Computed values

PET-OMAD-S (machine-learned potential) predicts that ZrTa$_3$Si$_4$ (space group Pmm2) has a G$_{Hill}$ of 67.13 GPa and a polycrystalline Young's modulus (Hill) of 177.2 GPa.

PET-OMAD-S (machine-learned potential) gives Ag2CuSn (space group Pmm2) a G$_{Hill}$ of 32.80 GPa and a polycrystalline Young's modulus (Hill) of 88.85 GPa.

PET-OMAD-S (machine-learned potential) predicts that Ta$_2$C$_3$ (space group Pnma) has a G$_{Hill}$ of 182.1 GPa, a polycrystalline Young's modulus (Hill) of 437.6 GPa, a VRH Poisson's ratio of 0.202, a v$_L$ (polycrystal) of 6.263 km s⁻¹, a transverse sound velocity v$_t$ of the polycrystalline aggregate of 3.829 km s⁻¹ and a θ$_D$ from the mean sound velocity of 572.2 K.

MACE-MPA-0 (machine-learned potential) predicts that ZnIn$_2$GeO$_6$ (space group P-6m2) has a G$_{Hill}$ of 40.01 GPa, a polycrystalline Young's modulus (Hill) of 107.4 GPa, an elastic constant C$_{11}$ of 213.4 GPa, an elastic constant C$_{12}$ of 140.6 GPa, an elastic constant C$_{13}$ of 91.96 GPa and an elastic constant C$_{33}$ of 96.55 GPa.

PET-OMat-S (machine-learned potential) gives SnGe$_4$Si (space group P3m1) a G$_{Hill}$ of 36.02 GPa, a polycrystalline Young's modulus (Hill) of 88.29 GPa, an elastic constant C$_{11}$ of 104.2 GPa, an elastic constant C$_{12}$ of 28.39 GPa, an elastic constant C$_{13}$ of 24.87 GPa and an elastic constant C$_{33}$ of 118.3 GPa.

PET-OMAD-S (machine-learned potential) predicts that Ge$_3$C (space group P3m1) has a G$_{Hill}$ of 16.78 GPa, a polycrystalline Young's modulus (Hill) of 47.57 GPa, an elastic constant C$_{11}$ of 145.0 GPa, an elastic constant C$_{12}$ of 49.21 GPa, an elastic constant C$_{13}$ of 74.16 GPa and an elastic constant C$_{33}$ of 195.4 GPa.

PET-OMat-S (machine-learned potential) gives Sc$_4$IrPtGa$_2$ (space group R-3m) a G$_{Hill}$ of 38.95 GPa, a polycrystalline Young's modulus (Hill) of 104.6 GPa, an elastic constant C$_{11}$ of 172.2 GPa, an elastic constant C$_{12}$ of 84.98 GPa, an elastic constant C$_{13}$ of 75.67 GPa and an elastic constant C$_{33}$ of 183.9 GPa.

DFT-PBEsol gives Cd$_2$SSe (space group P-4m2) a G$_{Hill}$ of 16.56 GPa, a polycrystalline Young's modulus (Hill) of 45.32 GPa, an elastic constant C$_{11}$ of 85.54 GPa, an elastic constant C$_{12}$ of 35.98 GPa and an elastic constant C$_{13}$ of 51.22 GPa.